Calculated properties

With GLLB-SC, we obtain for HgCd₂S₂Se (I4̄m2, tetragonal) a directional harmonic mean hole mass ⟨1/mh*⟩⁻¹ of 0.228 mₑ.

Calculations on HgMg4S5 (I-4m2) with SCAN+rVV10 yield a directional harmonic mean hole mass ⟨1/mh*⟩⁻¹ of 0.845 mₑ.

Calculations on Na₂TlBiI₄Br₂ (P1, triclinic) with r2SCAN yield a directional harmonic mean hole mass ⟨1/mh*⟩⁻¹ of 0.875 mₑ, a highest Γ-point phonon frequency of the simulation cell of 152.6 cm^-1 and an E_mix (ref. Na₂TlBiI₆ and Na₂TlBiBr₆, both R3) of 7.169 meV atom⁻¹.

With r²SCAN+D3(BJ)-ATM, we obtain for MgCdZn₂Se₄ (I4̄2m, tetragonal) a directional harmonic mean hole mass ⟨1/mh*⟩⁻¹ of 0.352 mₑ.